At the PBEsol (partly with r²SCAN force constants) + T-matrix and Boltzmann transport level, a Mn dopant on a Ga site (Mn_Ga) in wurtzite gallium nitride (space group P63mc, no. 186) (charge +2, 2 unpaired electrons, no free-carrier scattering, averaged over directions) (remark: the same calculation in r2SCAN missed its lab check on dopants that give free carriers; the defect's scattering is probably a little low; leaves out scattering by the defect's spin or reorientation; the change in the bonds probably reaches beyond the atoms calculated; from a small supercell, whose images affect the defect strongly) shows a lattice thermal conductivity (LTC) with 1 × 10^17 defects/cm^3 at room temperature of 224 W m⁻¹ K⁻¹, a kL (300 K, defect conc. 1e18 cm⁻³) of 222 W m⁻¹ K⁻¹, a κph (T = 300 K, n_def = 1 × 10¹⁹ cm⁻³) of 206 W m⁻¹ K⁻¹, a lattice thermal conductivity at room temperature for a defect concentration of 1 × 10²⁰ cm⁻³ of 147 W m⁻¹ K⁻¹ and a lattice thermal conductivity (LTC) with 1 × 10^21 defects/cm^3 at room temperature of 75.3 W m⁻¹ K⁻¹.
At the rev-vdW-DF2 with HSE06 band edges level, an Ag dopant on a Mo site (Ag_Mo) in rhombohedral molybdenum disulfide (with the pure elements as reservoirs) (remark: not checked against measurements) shows a defect formation energy at mid-gap of 6.74 eV and a ground-state defect charge for EF − EV = Eg/2 of -1 e.